Relaxed structures from a DFT study of the ligand transfer O* + BBr3 → O-BBr2* + Br*, which hands Br to a top Al atom (originally bonded to 3 O) on bare amorphous Al2O3

They can include metastable forms and reference structures, such as a clean host or a free molecule. Learned potentials proposed many of the starting structures, and made any amorphous part.

A slab (Al36BBr3H6O57), relaxed in r2SCAN+rVV10 with the first 52 atoms held:
103
Lattice="10.3634 0 0 -0.0736 10.699 0 0 0 27.5" pbc="T T F"
H 0.559 4.656 6
H 9.607 0.713 6.199
H 5.632 10.403 6.731
O 0.467 5.129 6.829
O 9.748 10.666 6.761
H 9.216 6.821 7.071
O 5.081 10.394 7.52
H 5.85 3.325 7.611
H 1.074 0.032 7.696
O 8.667 6.339 7.703
O 9.895 2.857 7.856
O 7.309 9.059 7.923
O 7.394 1.112 8.008
O 5.21 2.731 8.013
O 2.407 3.369 8.13
Al 9.449 4.684 8.081
Al 1.776 5.05 8.104
O 2.843 6.349 8.106
Al 8.641 10.293 8.097
O 1.708 0.529 8.281
Al 1.059 2.227 8.485
Al 5.694 1.061 8.626
O 7.882 4.029 8.639
O 9.609 8.793 8.656
Al 8.473 2.212 8.85
Al 5.698 9.097 8.78
Al 8.071 7.672 8.858
O 3.776 9.044 9.201
Al 3.864 3.176 9.336
O 0.419 4.942 9.326
O 9.387 0.712 9.424
Al 3.141 7.388 9.432
O 4.031 1.361 9.509
O 6.329 7.542 9.528
Al 2.936 10.63 9.5
O 5.972 10.427 9.972
Al 6.879 4.149 10.114
O 0.801 2.328 10.245
O 5.134 4.168 10.174
Al 10.305 8.272 10.16
O 1.593 7.613 10.329
O 9.011 7.104 10.36
O 7.605 2.534 10.503
O 2.728 4.054 10.619
Al 0.226 0.58 10.739
O 4.096 6.629 10.674
Al 0.954 4.024 10.781
O 1.936 10.629 10.955
O 7.274 5.504 11.122
Al 5.875 6.843 11.183
O 9.971 9.604 11.252
Al 4.009 4.947 11.604
Al 5.831 10.147 11.679
Al 8.923 6.032 11.776
O 10.147 4.632 11.915
Al 8.095 1.888 12.044
Al 1.829 7.17 12.063
O 9.776 1.402 12.174
O 6.215 8.424 12.155
O 7.229 0.405 12.419
O 0.068 7.286 12.493
O 2.446 5.614 12.628
O 5.213 5.928 12.628
O 4.353 10.562 12.593
O 4.542 3.453 12.73
Al 2.453 10.364 12.726
Al 10.072 8.973 12.905
O 2.505 8.495 12.989
O 2.203 1.463 13.35
O 8.53 5.571 13.519
O 7.566 2.718 13.614
O 0.741 10.231 13.557
Al 0.385 1.285 13.696
Al 10.06 4.663 13.698
O 8.497 9.017 13.682
Al 6.84 8.41 13.828
Al 3.421 2.601 13.851
Al 5.872 3.237 13.923
Al 7.867 10.637 14.006
O 10.3 3.007 14.246
Al 5.111 6.05 14.345
Al 4.835 0.048 14.377
Al 2.409 5.388 14.415
O 4.931 1.804 14.575
O 6.343 9.972 14.607
O 9.134 0.893 14.768
O 0.712 5.602 14.751
O 6.419 7.104 14.805
Al 2.685 8.341 14.831
O 2.947 3.865 14.879
O 6.087 4.674 14.908
O 3.547 6.688 14.899
O 3.478 9.854 15.033
Al 8.781 2.604 15.075
Al 7.684 5.79 15.114
O 1.254 8.033 15.723
O 8.499 4.222 15.852
Al 0.09 6.818 15.918
O 8.775 6.885 15.908
B 8.711 4.215 17.251
Br 8.973 2.158 17.594
Br 0.193 5.131 17.838
Br 7.243 4.97 18.319

A slab (Al36BBr3H6O57), relaxed in r2SCAN+rVV10 with the first 52 atoms held:
103
Lattice="10.3634 0 0 -0.0736 10.699 0 0 0 27.5" pbc="T T F"
H 0.559 4.656 6
H 9.607 0.713 6.199
H 5.632 10.403 6.731
O 0.467 5.129 6.829
O 9.748 10.666 6.761
H 9.216 6.821 7.071
O 5.081 10.394 7.52
H 5.85 3.325 7.611
H 1.074 0.032 7.696
O 8.667 6.339 7.703
O 9.895 2.857 7.856
O 7.309 9.059 7.923
O 7.394 1.112 8.008
O 5.21 2.731 8.013
O 2.407 3.369 8.13
Al 9.449 4.684 8.081
Al 1.776 5.05 8.104
O 2.843 6.349 8.106
Al 8.641 10.293 8.097
O 1.708 0.529 8.281
Al 1.059 2.227 8.485
Al 5.694 1.061 8.626
O 7.882 4.029 8.639
O 9.609 8.793 8.656
Al 8.473 2.212 8.85
Al 5.698 9.097 8.78
Al 8.071 7.672 8.858
O 3.776 9.044 9.201
Al 3.864 3.176 9.336
O 0.419 4.942 9.326
O 9.387 0.712 9.424
Al 3.141 7.388 9.432
O 4.031 1.361 9.509
O 6.329 7.542 9.528
Al 2.936 10.63 9.5
O 5.972 10.427 9.972
Al 6.879 4.149 10.114
O 0.801 2.328 10.245
O 5.134 4.168 10.174
Al 10.305 8.272 10.16
O 1.593 7.613 10.329
O 9.011 7.104 10.36
O 7.605 2.534 10.503
O 2.728 4.054 10.619
Al 0.226 0.58 10.739
O 4.096 6.629 10.674
Al 0.954 4.024 10.781
O 1.936 10.629 10.955
O 7.274 5.504 11.122
Al 5.875 6.843 11.183
O 9.971 9.604 11.252
Al 4.009 4.947 11.604
Al 5.892 10.119 11.676
Al 8.963 6.048 11.78
Al 8.099 1.833 11.999
O 10.146 4.612 12.007
Al 1.827 7.171 12.044
O 6.291 8.396 12.133
O 9.78 1.384 12.174
O 7.252 0.373 12.489
O 0.094 7.327 12.47
O 4.402 10.547 12.536
O 2.453 5.628 12.627
O 4.578 3.471 12.676
O 5.203 5.961 12.655
Al 2.526 10.367 12.687
O 2.541 8.524 12.893
Al 10.117 9.004 12.956
O 2.343 1.513 13.2
O 7.593 2.817 13.414
Al 0.6 1.39 13.51
O 8.538 5.842 13.517
O 0.77 10.337 13.535
Al 3.499 2.637 13.818
Al 5.917 3.241 13.819
Al 6.905 8.337 13.796
O 8.542 9.048 13.791
Al 9.907 4.643 13.886
O -0.007 2.88 14.208
Al 7.784 10.619 14.156
Al 4.842 0.039 14.316
Al 2.384 5.392 14.399
Al 5.091 6.067 14.372
O 5.001 1.8 14.5
O 6.26 9.836 14.585
Al 2.651 8.39 14.712
O 3.011 3.894 14.845
O 0.702 5.564 14.834
O 6.482 7.059 14.847
Al 8.727 2.637 14.892
O 6.062 4.639 14.883
O 3.512 6.736 14.894
O 3.384 9.941 14.906
Al 7.641 5.625 15.056
O 8.623 0.983 15.208
O 1.061 8.165 15.308
O 8.694 4.255 15.438
Al 0.285 6.831 16.017
O 8.8 6.823 16.131
B 8.172 7.371 17.198
Br 8.581 9.131 17.793
Br 6.789 6.332 18.048
Br 0.997 6.216 18.09

A slab (Al36BBr3H6O57), relaxed in r2SCAN+rVV10 with the first 52 atoms held:
103
Lattice="10.3634 0 0 -0.0736 10.699 0 0 0 27.5" pbc="T T F"
H 0.559 4.656 6
H 9.607 0.713 6.199
H 5.632 10.403 6.731
O 0.467 5.129 6.829
O 9.748 10.666 6.761
H 9.216 6.821 7.071
O 5.081 10.394 7.52
H 5.85 3.325 7.611
H 1.074 0.032 7.696
O 8.667 6.339 7.703
O 9.895 2.857 7.856
O 7.309 9.059 7.923
O 7.394 1.112 8.008
O 5.21 2.731 8.013
O 2.407 3.369 8.13
Al 9.449 4.684 8.081
Al 1.776 5.05 8.104
O 2.843 6.349 8.106
Al 8.641 10.293 8.097
O 1.708 0.529 8.281
Al 1.059 2.227 8.485
Al 5.694 1.061 8.626
O 7.882 4.029 8.639
O 9.609 8.793 8.656
Al 8.473 2.212 8.85
Al 5.698 9.097 8.78
Al 8.071 7.672 8.858
O 3.776 9.044 9.201
Al 3.864 3.176 9.336
O 0.419 4.942 9.326
O 9.387 0.712 9.424
Al 3.141 7.388 9.432
O 4.031 1.361 9.509
O 6.329 7.542 9.528
Al 2.936 10.63 9.5
O 5.972 10.427 9.972
Al 6.879 4.149 10.114
O 0.801 2.328 10.245
O 5.134 4.168 10.174
Al 10.305 8.272 10.16
O 1.593 7.613 10.329
O 9.011 7.104 10.36
O 7.605 2.534 10.503
O 2.728 4.054 10.619
Al 0.226 0.58 10.739
O 4.096 6.629 10.674
Al 0.954 4.024 10.781
O 1.936 10.629 10.955
O 7.274 5.504 11.122
Al 5.875 6.843 11.183
O 9.971 9.604 11.252
Al 4.009 4.947 11.604
Al 5.891 10.119 11.676
Al 8.963 6.048 11.78
Al 8.099 1.833 11.999
O 10.146 4.614 12.007
Al 1.827 7.171 12.044
O 6.29 8.396 12.134
O 9.78 1.384 12.174
O 7.251 0.373 12.489
O 0.094 7.327 12.469
O 4.401 10.545 12.537
O 2.453 5.628 12.627
O 4.578 3.471 12.676
O 5.203 5.961 12.655
Al 2.526 10.367 12.687
O 2.54 8.524 12.895
Al 10.118 9.004 12.956
O 2.342 1.512 13.203
O 7.592 2.815 13.415
Al 0.599 1.389 13.512
O 8.538 5.842 13.517
O 0.771 10.337 13.535
Al 3.499 2.636 13.819
Al 5.917 3.241 13.82
Al 6.905 8.336 13.796
O 8.543 9.046 13.79
Al 9.908 4.646 13.885
O -0.004 2.884 14.205
Al 7.787 10.618 14.153
Al 4.843 0.038 14.316
Al 2.384 5.392 14.4
Al 5.091 6.067 14.373
O 5.002 1.799 14.5
O 6.263 9.837 14.586
Al 2.65 8.39 14.713
O 3.012 3.893 14.846
O 0.703 5.568 14.834
O 6.482 7.059 14.847
Al 8.731 2.637 14.889
O 6.062 4.638 14.883
O 3.512 6.736 14.895
O 3.388 9.939 14.909
Al 7.641 5.624 15.056
O 8.642 0.98 15.197
O 1.058 8.171 15.309
O 8.694 4.254 15.438
Al 0.285 6.835 16.017
O 8.801 6.823 16.132
B 8.172 7.368 17.199
Br 8.579 9.126 17.8
Br 6.788 6.327 18.046
Br 0.999 6.221 18.09

A slab (Al36BBr3H6O57), relaxed in r2SCAN+rVV10 with the first 52 atoms held:
103
Lattice="10.3634 0 0 -0.0736 10.699 0 0 0 27.5" pbc="T T F"
H 0.559 4.656 6
H 9.607 0.713 6.199
H 5.632 10.403 6.731
O 0.467 5.129 6.829
O 9.748 10.666 6.761
H 9.216 6.821 7.071
O 5.081 10.394 7.52
H 5.85 3.325 7.611
H 1.074 0.032 7.696
O 8.667 6.339 7.703
O 9.895 2.857 7.856
O 7.309 9.059 7.923
O 7.394 1.112 8.008
O 5.21 2.731 8.013
O 2.407 3.369 8.13
Al 9.449 4.684 8.081
Al 1.776 5.05 8.104
O 2.843 6.349 8.106
Al 8.641 10.293 8.097
O 1.708 0.529 8.281
Al 1.059 2.227 8.485
Al 5.694 1.061 8.626
O 7.882 4.029 8.639
O 9.609 8.793 8.656
Al 8.473 2.212 8.85
Al 5.698 9.097 8.78
Al 8.071 7.672 8.858
O 3.776 9.044 9.201
Al 3.864 3.176 9.336
O 0.419 4.942 9.326
O 9.387 0.712 9.424
Al 3.141 7.388 9.432
O 4.031 1.361 9.509
O 6.329 7.542 9.528
Al 2.936 10.63 9.5
O 5.972 10.427 9.972
Al 6.879 4.149 10.114
O 0.801 2.328 10.245
O 5.134 4.168 10.174
Al 10.305 8.272 10.16
O 1.593 7.613 10.329
O 9.011 7.104 10.36
O 7.605 2.534 10.503
O 2.728 4.054 10.619
Al 0.226 0.58 10.739
O 4.096 6.629 10.674
Al 0.954 4.024 10.781
O 1.936 10.629 10.955
O 7.274 5.504 11.122
Al 5.875 6.843 11.183
O 9.971 9.604 11.252
Al 4.009 4.947 11.604
Al 5.858 10.142 11.676
Al 8.935 6.044 11.77
O 10.146 4.637 11.901
Al 8.092 1.864 12.001
Al 1.824 7.146 12.026
O 9.774 1.457 12.167
O 6.24 8.42 12.16
O 7.263 0.382 12.427
O 0.061 7.203 12.461
O 5.198 5.955 12.647
O 4.379 10.595 12.568
O 4.552 3.476 12.705
O 2.429 5.608 12.669
Al 2.474 10.439 12.677
O 2.489 8.552 12.842
Al 10.259 8.877 13.147
O 2.232 1.59 13.293
O 7.535 2.785 13.491
O 0.783 10.377 13.496
Al 0.44 1.387 13.633
O 8.559 5.54 13.575
Al 10.166 4.773 13.671
Al 6.883 8.414 13.821
O 8.558 9 13.751
Al 3.455 2.662 13.86
Al 5.866 3.285 13.889
Al 7.912 10.619 14.012
O 10.312 3.089 14.204
Al 4.838 0.063 14.349
Al 5.091 6.121 14.361
Al 2.432 5.43 14.477
O 4.956 1.827 14.556
O 6.348 9.973 14.588
Al 2.565 8.42 14.656
O 9.08 0.971 14.814
Al 8.739 2.667 14.834
O 6.46 7.118 14.823
O 3.092 3.948 14.915
O 6.07 4.712 14.905
O 0.753 5.574 14.881
O 3.5 6.818 14.872
O 0.808 8.214 14.87
O 3.399 9.905 14.934
Al 7.659 5.745 15.138
Al 0.106 6.946 15.891
O 8.255 3.895 15.999
O 8.817 6.598 16.076
B 8.423 3.815 17.346
Br 1.416 6.965 17.787
Br 9.697 2.539 18.008
Br 7.354 4.844 18.523
